First-principles data

r2SCAN run on beta-silicon nitride, Taᵢ center (remark: the spin is unsure; a lower state may be missing) finished: Ta local moment for q = +4 (PAW sphere) = 0.67 Bohr magnetons, Ta local moment for q = +3 (PAW sphere) = 1.41 Bohr magnetons, Ta local moment for q = +2 (PAW sphere) = 1.89 Bohr magnetons, Ta local moment for q = +1 (PAW sphere) = 1.19 Bohr magnetons, Ta local moment for q = 0 (PAW sphere) = 0.55 Bohr magnetons